Relaxed structures from a DFT study of Ga on P's site at the In core of the 30° Shockley partial in InP (F-43m)

They can include metastable forms and reference structures, such as a clean host or a free molecule. Learned potentials proposed many of the starting structures, and made any amorphous part.

The defect in the dipole's cell (GaIn288P287, charge +2), relaxed in r2SCAN:
576
Lattice="22.3452 -20.4671 0.9988 21.172 20.4671 -0.9253 0 0 16.707" pbc="T T T"
P 13.003 9.796 -0.414
In 15.427 10.645 -0.285
In 29.909 10.633 -0.329
P 15.457 13.221 -0.28
P 17.89 6.397 -0.23
P 25.14 6.373 -0.185
In 20.31 7.232 -0.192
In 27.541 7.225 -0.24
P 20.282 9.787 -0.215
P 27.511 9.776 -0.25
In 22.696 10.631 -0.205
P 22.699 13.187 -0.172
In 17.893 14.045 -0.186
In 25.105 14.036 -0.201
P 22.806 2.967 -0.1
In 25.206 3.82 -0.12
P 17.963 16.607 -0.084
P 25.132 16.59 -0.121
In 20.395 17.473 -0.068
In 15.858 0.445 0.038
In 22.94 0.415 0.04
P 13.523 -0.481 0.141
In 20.695 -2.983 0.174
In 27.982 -2.999 0.239
P 32.86 -3.805 0.333
In 13.547 -3.036 0.295
In 11.175 -6.571 0.487
In 32.904 -6.385 0.462
P 11.227 -4.056 0.495
In 35.285 -3.019 0.54
P 8.738 -7.293 0.624
In 6.35 -3.008 0.737
P 6.403 -0.445 0.872
In 4.073 0.47 0.99
P 42.983 -0.437 1.107
In 40.601 0.44 1.198
P 4.417 3.004 1.243
Ga 35.859 -0.533 1.278
In 6.869 3.833 1.305
P 6.928 6.39 1.421
In 35.963 3.879 1.518
P 9.981 -0.641 1.632
P 35.973 6.423 1.554
In 9.366 7.206 1.616
P 11.896 2.923 1.718
P 33.566 3.021 1.726
In 31.149 7.272 1.726
P 31.135 9.815 1.744
In 11.797 10.679 1.655
In 14.303 3.83 1.845
P 14.244 6.39 1.76
P 28.76 6.393 1.846
In 16.665 7.24 1.847
P 16.65 9.804 1.809
In 26.308 10.628 1.844
In 33.558 0.473 1.878
In 28.793 3.843 1.9
P 21.521 6.38 1.904
In 23.93 7.226 1.9
P 23.902 9.781 1.881
In 19.075 10.637 1.871
P 19.093 13.196 1.902
P 26.305 13.182 1.873
In 21.511 14.046 1.925
P 19.179 2.98 1.956
P 26.415 2.964 1.977
In 21.589 3.826 1.976
P 21.571 16.604 2.015
In 23.985 17.469 1.994
P 24.181 -0.443 2.128
In 12.248 0.411 2.144
In 19.342 0.43 2.139
In 26.577 0.414 2.106
In 21.962 -16.61 2.248
P 16.945 -0.426 2.188
P 31.267 -0.449 2.151
P 19.549 -17.47 2.304
P 22.013 -14.055 2.338
In 24.431 -13.208 2.341
In 21.989 -6.392 2.341
P 21.922 -3.837 2.266
In 17.098 -2.979 2.301
In 24.333 -2.996 2.277
In 17.21 -13.193 2.395
P 24.442 -10.65 2.373
P 17.199 -10.643 2.426
In 19.609 -9.792 2.376
In 26.863 -9.813 2.417
P 26.845 -7.252 2.387
P 19.578 -7.238 2.359
In 14.75 -6.405 2.449
P 29.218 -3.851 2.362
P 14.706 -3.85 2.409
In 31.635 -2.99 2.417
In 29.265 -6.414 2.46
In 9.964 -3.105 2.477
P 31.73 -10.681 2.558
In 12.375 -9.822 2.57
P 12.356 -7.275 2.611
P 34.152 -7.197 2.583
In 7.534 -6.439 2.718
In 36.563 -6.302 2.749
P 7.562 -3.889 2.774
P 36.595 -3.649 2.78
In 7.835 0.429 2.801
In 39.092 -2.95 2.983
P 2.994 -0.44 3.099
In 0.615 0.442 3.16
P 39.352 -0.407 3.264
In 37.012 0.617 3.342
P 8.143 2.93 3.377
P 37.149 3.118 3.628
In 10.599 3.727 3.746
P 10.589 6.313 3.726
In 34.781 7.261 3.664
In 32.342 3.921 3.8
P 32.364 6.452 3.805
In 13.004 7.221 3.829
P 13.004 9.801 3.762
In 29.924 10.654 3.837
P 17.885 6.384 3.945
In 27.544 7.243 3.933
P 27.523 9.794 3.924
In 15.417 10.684 3.864
P 15.43 13.274 3.856
P 15.526 2.974 3.97
P 29.992 3.001 4.007
In 17.95 3.825 4.028
P 25.146 6.38 3.987
In 20.305 7.227 3.986
P 20.286 9.785 3.96
In 22.7 10.634 3.972
P 22.717 13.193 4.003
In 17.875 14.063 3.977
In 25.127 14.051 3.975
P 22.808 2.97 4.072
In 25.203 3.828 4.055
P 17.933 16.625 4.066
P 25.196 16.612 4.053
In 20.369 17.47 4.104
P 27.735 -0.459 4.244
P 20.577 -0.437 4.212
In 15.66 0.428 4.238
In 22.967 0.42 4.2
In 30.08 0.466 4.214
P 23.145 -17.468 4.336
In 25.568 -16.609 4.34
In 20.712 -2.989 4.349
In 18.398 -16.564 4.41
P 25.635 -14.053 4.434
In 20.823 -13.181 4.432
P 23.204 -7.235 4.438
P 18.312 -3.841 4.382
P 25.557 -3.845 4.386
In 27.974 -3.01 4.429
P 13.223 -0.436 4.369
P 18.41 -14.018 4.481
In 28.06 -13.212 4.501
P 20.818 -10.629 4.465
P 28.089 -10.649 4.517
In 16 -9.801 4.527
In 23.233 -9.791 4.458
P 15.971 -7.252 4.519
In 18.373 -6.395 4.45
In 25.621 -6.403 4.465
In 13.475 -2.987 4.476
P 13.599 -10.668 4.623
In 30.516 -9.807 4.628
P 30.521 -7.229 4.568
P 32.964 -3.744 4.553
In 11.114 -6.362 4.672
In 32.938 -6.339 4.658
P 11.059 -3.772 4.687
P 8.734 -7.263 4.797
In 6.441 -3.002 4.904
In 35.41 -2.941 4.953
P 6.751 -0.443 4.995
In 4.311 0.428 5.134
P 42.905 -0.441 5.285
P 35.716 -0.39 5.386
In 40.535 0.457 5.367
P 4.456 2.982 5.411
In 6.894 3.816 5.462
P 6.938 6.379 5.584
In 35.983 3.967 5.739
P 35.973 6.492 5.768
In 9.368 7.203 5.785
In 11.793 10.671 5.834
In 33.546 0.697 5.927
P 11.846 2.888 5.925
P 33.56 3.179 5.921
P 14.231 6.368 5.939
In 31.141 7.282 5.904
P 31.132 9.823 5.911
In 14.276 3.8 6.032
P 28.751 6.406 6.021
In 16.651 7.238 6.01
P 16.638 9.808 5.96
In 19.066 10.637 6.038
In 26.308 10.621 6.021
P 19.187 2.978 6.128
In 28.775 3.861 6.09
P 21.525 6.377 6.079
In 23.933 7.223 6.076
P 23.902 9.776 6.057
P 19.087 13.199 6.058
P 26.301 13.173 6.055
In 21.508 14.046 6.091
In 23.99 17.477 6.147
P 26.4 2.969 6.153
In 21.596 3.824 6.152
P 21.575 16.604 6.171
P 16.967 -0.436 6.283
P 24.134 -0.448 6.317
P 31.367 -0.432 6.301
In 19.359 0.428 6.273
In 26.513 0.419 6.306
In 21.955 -16.601 6.434
P 19.541 -17.46 6.489
P 22.011 -14.047 6.515
In 24.427 -13.194 6.521
P 24.446 -10.638 6.549
P 19.576 -7.23 6.546
In 21.987 -6.391 6.524
P 14.707 -3.859 6.535
P 21.916 -3.837 6.453
P 29.239 -3.828 6.545
In 17.097 -2.987 6.456
In 24.326 -2.998 6.459
In 17.22 -13.166 6.586
P 17.203 -10.62 6.617
In 19.614 -9.782 6.56
In 26.869 -9.802 6.598
P 26.856 -7.24 6.565
In 14.756 -6.412 6.606
In 29.278 -6.398 6.641
In 31.667 -2.992 6.61
In 12.109 0.403 6.565
P 31.728 -10.687 6.733
In 12.375 -9.827 6.705
P 12.359 -7.282 6.698
P 34.157 -7.216 6.769
In 7.53 -6.456 6.906
In 9.931 -3.107 6.917
In 36.584 -6.374 6.969
P 7.533 -3.91 6.995
P 36.632 -3.802 7.048
In 39.088 -2.986 7.167
P 3.019 -0.429 7.184
In 7.696 0.444 7.227
In 0.629 0.44 7.272
P 39.284 -0.429 7.416
In 36.909 0.479 7.566
P 8.099 2.964 7.579
P 9.942 -0.634 7.742
P 37.11 3.022 7.79
In 10.567 3.743 7.942
P 10.578 6.323 7.905
In 34.76 7.314 7.874
P 13.005 9.791 7.939
In 32.319 3.959 8.039
P 32.348 6.49 7.99
In 12.997 7.216 8.007
In 15.43 10.641 8.05
In 29.912 10.632 8.016
P 15.556 2.978 8.142
P 17.891 6.398 8.11
In 27.54 7.229 8.123
P 20.281 9.787 8.129
P 27.513 9.779 8.105
In 22.696 10.628 8.146
P 15.461 13.209 8.051
P 29.978 3.007 8.172
In 17.965 3.844 8.195
In 25.203 3.823 8.245
P 25.14 6.375 8.17
In 20.31 7.231 8.158
P 22.699 13.184 8.175
In 17.89 14.045 8.152
In 25.107 14.033 8.15
P 17.967 16.606 8.234
P 25.134 16.587 8.228
In 30.095 0.467 8.346
P 22.803 2.969 8.256
In 20.396 17.472 8.274
P 20.529 -0.429 8.401
P 27.736 -0.449 8.386
In 15.862 0.444 8.391
In 22.93 0.417 8.395
P 23.155 -17.473 8.504
In 25.578 -16.612 8.499
In 20.692 -2.981 8.527
P 13.527 -0.481 8.495
In 18.35 -16.598 8.588
P 25.638 -14.056 8.6
In 20.81 -13.196 8.612
P 20.817 -10.642 8.642
In 23.231 -9.797 8.637
P 23.207 -7.241 8.615
In 18.359 -6.383 8.631
In 25.623 -6.402 8.641
P 18.288 -3.829 8.562
P 25.56 -3.845 8.56
In 13.549 -3.036 8.648
In 27.974 -2.996 8.607
P 18.397 -14.046 8.66
In 28.067 -13.225 8.668
P 28.09 -10.659 8.692
In 15.986 -9.782 8.712
P 15.952 -7.231 8.704
P 30.522 -7.236 8.746
P 32.972 -3.758 8.74
P 13.572 -10.609 8.813
In 30.515 -9.813 8.804
In 11.179 -6.574 8.841
In 32.941 -6.346 8.837
P 11.229 -4.059 8.848
P 8.74 -7.294 8.974
In 6.353 -3.012 9.088
In 35.415 -2.926 9.147
P 6.41 -0.449 9.22
In 4.083 0.469 9.336
P 42.951 -0.434 9.431
In 40.557 0.432 9.489
P 35.598 -0.388 9.587
P 4.42 3.002 9.598
In 6.87 3.83 9.659
P 6.925 6.387 9.775
In 35.926 3.902 9.9
P 35.973 6.444 9.928
P 9.983 -0.644 9.985
In 9.362 7.199 9.97
In 11.793 10.66 10.011
P 11.895 2.918 10.071
P 33.523 3.124 10.078
P 14.244 6.382 10.111
In 31.135 7.301 10.094
P 16.654 9.786 10.145
P 31.13 9.838 10.1
In 14.303 3.825 10.197
P 28.758 6.391 10.206
In 16.668 7.228 10.191
P 23.901 9.781 10.236
In 19.074 10.63 10.217
In 26.308 10.628 10.201
P 19.094 13.189 10.24
P 26.304 13.182 10.227
P 19.179 2.984 10.31
P 26.418 2.969 10.336
In 21.59 3.827 10.334
In 28.807 3.837 10.292
P 21.52 6.382 10.258
In 23.931 7.226 10.258
In 21.511 14.042 10.272
In 23.986 17.466 10.341
P 31.261 -0.455 10.404
P 21.573 16.6 10.356
P 16.947 -0.423 10.544
P 24.16 -0.444 10.485
In 12.25 0.408 10.497
In 19.345 0.434 10.497
In 26.55 0.417 10.474
In 21.949 -16.615 10.6
P 21.915 -3.838 10.619
In 24.323 -2.996 10.629
P 19.537 -17.481 10.65
P 22.008 -14.06 10.689
In 24.426 -13.211 10.695
P 24.442 -10.653 10.726
In 19.61 -9.789 10.732
P 26.847 -7.254 10.74
P 19.577 -7.236 10.714
In 21.986 -6.392 10.695
P 29.219 -3.849 10.718
In 17.099 -2.976 10.656
In 33.509 0.656 10.71
In 17.206 -13.182 10.759
P 17.2 -10.634 10.785
In 26.862 -9.814 10.771
In 14.751 -6.401 10.806
In 29.266 -6.409 10.813
P 14.707 -3.846 10.765
In 9.965 -3.108 10.83
In 31.633 -2.968 10.757
P 31.726 -10.691 10.913
In 12.375 -9.814 10.939
P 34.161 -7.228 10.945
P 12.356 -7.268 10.97
In 7.535 -6.444 11.071
In 36.595 -6.41 11.135
P 7.562 -3.893 11.128
P 36.669 -3.845 11.195
In 7.834 0.424 11.155
In 39.117 -3.015 11.332
P 2.996 -0.443 11.436
In 0.617 0.438 11.478
P 39.372 -0.464 11.56
In 36.989 0.379 11.657
P 8.141 2.924 11.73
P 37.107 2.952 11.933
In 34.78 7.261 12.042
In 10.597 3.719 12.099
P 10.585 6.303 12.079
P 13.005 9.778 12.116
In 32.377 3.985 12.199
P 32.35 6.508 12.174
In 13 7.204 12.183
In 15.433 10.615 12.226
In 29.922 10.656 12.203
P 15.466 13.176 12.22
P 15.525 2.974 12.325
P 17.883 6.384 12.3
P 25.148 6.38 12.346
In 20.303 7.228 12.34
In 27.549 7.24 12.295
P 20.281 9.787 12.313
P 27.522 9.792 12.282
In 22.697 10.636 12.326
In 17.889 14.024 12.332
In 25.124 14.052 12.329
P 22.812 2.972 12.431
P 30.037 2.966 12.356
In 17.949 3.825 12.383
In 25.211 3.825 12.418
P 22.712 13.196 12.356
P 17.962 16.582 12.417
P 25.191 16.613 12.407
In 30.119 0.392 12.535
In 20.383 17.457 12.454
P 27.735 -0.455 12.586
P 20.58 -0.434 12.573
In 15.66 0.429 12.594
In 22.971 0.421 12.568
P 23.14 -17.474 12.683
In 18.328 -16.621 12.746
In 25.562 -16.612 12.691
P 25.543 -3.853 12.733
P 18.313 -3.84 12.737
In 20.712 -2.987 12.705
P 13.223 -0.435 12.725
P 18.392 -14.064 12.829
P 25.631 -14.057 12.787
In 20.802 -13.206 12.783
P 20.809 -10.649 12.817
In 23.224 -9.803 12.811
P 23.197 -7.246 12.79
In 18.374 -6.393 12.806
In 25.614 -6.409 12.815
In 13.475 -2.986 12.831
In 27.953 -3.004 12.771
In 28.056 -13.215 12.854
P 28.087 -10.652 12.87
In 16.002 -9.798 12.886
P 15.972 -7.249 12.876
P 30.524 -7.233 12.917
P 32.98 -3.739 12.887
P 13.605 -10.665 12.989
In 30.514 -9.809 12.98
In 11.112 -6.358 13.03
In 32.941 -6.33 12.999
P 11.058 -3.769 13.043
P 8.732 -7.261 13.156
In 6.438 -3.004 13.258
In 35.46 -2.991 13.279
P 6.743 -0.444 13.348
In 4.3 0.425 13.484
In 33.605 0.64 13.531
P 42.943 -0.453 13.609
In 40.58 0.438 13.642
P 35.856 -0.495 13.797
P 4.45 2.978 13.762
In 6.89 3.811 13.814
P 6.933 6.373 13.936
In 35.97 3.86 14.055
P 35.991 6.411 14.112
In 9.364 7.195 14.136
In 11.787 10.655 14.18
P 11.844 2.886 14.28
P 33.576 3.087 14.252
P 14.23 6.364 14.296
In 31.141 7.285 14.282
P 16.643 9.791 14.339
P 31.131 9.826 14.28
In 14.274 3.797 14.388
In 28.812 3.833 14.418
P 21.522 6.38 14.434
P 28.758 6.387 14.377
In 16.654 7.226 14.377
In 23.931 7.224 14.43
P 23.899 9.778 14.412
In 19.068 10.63 14.4
In 26.305 10.623 14.376
P 19.091 13.191 14.428
P 26.297 13.175 14.41
In 21.509 14.045 14.45
P 19.186 2.981 14.485
P 26.422 2.966 14.511
In 21.595 3.826 14.507
P 21.574 16.605 14.534
In 23.987 17.479 14.505
P 16.967 -0.435 14.64
P 31.487 -0.388 14.609
In 19.359 0.43 14.632
P 24.16 -0.445 14.679
In 26.55 0.414 14.664
P 19.524 -17.48 14.821
In 21.937 -16.612 14.777
P 21.917 -3.839 14.807
In 17.098 -2.986 14.812
In 24.327 -2.998 14.811
P 22.003 -14.058 14.865
In 17.213 -13.192 14.932
In 24.419 -13.201 14.872
P 24.439 -10.645 14.902
In 19.61 -9.793 14.912
In 26.862 -9.807 14.949
P 19.576 -7.239 14.899
P 26.849 -7.246 14.914
In 21.986 -6.395 14.876
P 14.707 -3.858 14.89
P 29.222 -3.833 14.874
In 31.628 -2.933 14.89
In 12.106 0.402 14.919
P 17.202 -10.641 14.969
In 14.755 -6.411 14.961
In 29.269 -6.398 14.979
P 31.722 -10.697 15.085
In 12.374 -9.826 15.062
P 12.358 -7.28 15.055
P 34.149 -7.235 15.112
In 7.526 -6.455 15.264
In 36.597 -6.467 15.302
P 36.686 -3.914 15.34
In 9.927 -3.104 15.271
P 7.529 -3.909 15.351
In 39.127 -3.036 15.519
P 3.013 -0.427 15.54
In 0.62 0.438 15.625
In 7.688 0.444 15.581
P 39.521 -0.498 15.757
In 37.173 0.331 15.822
P 8.096 2.964 15.932
P 9.937 -0.632 16.095
P 37.117 2.91 16.133
In 34.768 7.282 16.194
In 10.565 3.744 16.296
In 32.374 3.888 16.343
P 10.577 6.324 16.259
P 32.367 6.435 16.345
In 12.997 7.219 16.361
P 15.554 2.979 16.498
P 30.009 2.997 16.527
In 30.189 0.457 16.646
In 17.964 3.844 16.554
P 27.808 -0.446 16.745
P 23.146 -17.474 16.85
In 25.571 -16.618 16.849
P 20.536 -0.43 16.755
In 18.341 -16.637 16.938
P 18.291 -3.832 16.915
P 25.566 -3.844 16.912
P 18.393 -14.077 17.008
P 25.632 -14.062 16.952
In 20.805 -13.211 16.965
In 28.061 -13.233 17.02
P 20.813 -10.653 16.995
P 28.079 -10.669 17.044
In 23.227 -9.802 16.99
P 23.206 -7.244 16.967
In 18.359 -6.388 16.983
In 25.623 -6.403 16.992
In 15.986 -9.793 17.059
P 30.491 -7.258 17.091
P 15.952 -7.239 17.055
P 13.576 -10.635 17.157
In 30.503 -9.83 17.154
